LiFeGe2O6 (space group C2/c) | Boltzmann equation in the hybrid HSE06 (remark: without scattering by spins) | max/min LTC anisotropy at 300 K (DFT-HSE06 + BTE) 1.86 | HSE06 Boltzmann-transport lattice thermal conductivity κl along the poorest-conducting direction at 300 K 4.26 W/m·K | directionally averaged HSE06 κL at 300 K 5.5 W/m·K
trirutile ZnSb2O6 | DFT-HSE06 | ε∞ 3.93 | lowest zone-center optical phonon frequency 108 1/cm | maximum zone-center phonon frequency with LO-TO splitting 815 1/cm
Sc3Zr2N4 (space group C2/m) | phonons alone in PBEsol, at 300 K | electron λ_mfp(300 K) 7.1 nm
chalcopyrite CdSnP2 | DFT-r2SCAN | atomic volume 25.5 Å3/atom
MgSn(BO3)2 (space group R-3) | DFT-HSE06 | enthalpy of formation -2.38 eV per atom
Ca3GeN (space group Pm-3m) | r²SCAN, harmonic | highest lattice vibrational frequency from the r2SCAN meta-GGA 424 1/cm | lowest wavenumber of the cell-doubling phonons calculated with r2SCAN (negative if imaginary) 42 1/cm | upper edge divided by lower edge of the lowest-frequency gap in the r2SCAN phonon spectrum (set to 1 without a gap) 1 | 1D u_rms(Ge) at 0 K (r2SCAN) 0.0509 Å | r2SCAN Ge-projected mean phonon frequency ⟨ω⟩ 93 1/cm | mean force constant of Ge (r2SCAN) 39 N/m
Li2CdTiO4 (space group P2/c) | r²SCANh | theoretical lowest direct bandgap 4.41 eV | theoretical Eg^SOC 4.22 eV | ρ_calc 4.97 g cm⁻³ | energy relative to the most stable decomposition products 62 meV/atom
Ti8Al4CN3 (space group P-3m1), anion: N | DFT-r2SCAN | ΔE_rxn for hydrolytic decomposition yielding NH3 -2.19 eV per H₂O
LiBiSiO4 (space group Pnma) | DFT-HSE06 | atomic volume 12.6 Å3/atom
SrCa5O6 (space group C2/m) | DFT-HSE06 | theoretical lowest direct bandgap 5.48 eV
KLaO2 (space group R-3m) | HSE06 with spin-orbit coupling | HSE06 band gap including spin–orbit coupling 5.13 eV | topological gap (HSE06) 0.00 eV
RhAsS (space group P213) | DFT-HSE06 | theoretical lowest direct bandgap 2.26 eV | theoretical Eg^SOC 1.91 eV [measured: RhAsS (phase not stated): band gap = 1.2 eV]
CuMg2AlSe4 (space group I-42m) | r²SCAN, at 0 K, by one route | spontaneous polarization 0 μC cm⁻²
Ag2Al2SeS3 (space group C2) | DFT-HSE06 | theoretical band gap Eg 2.93 eV
Cd4BeTe5 (space group I-4), (310) face | r²SCAN+rVV10 | E_surf 0.50 J/m^2
Sc3Co2ZnIn3 (space group P-6) | DFT-r2SCAN | theoretical band gap Eg 0.00 eV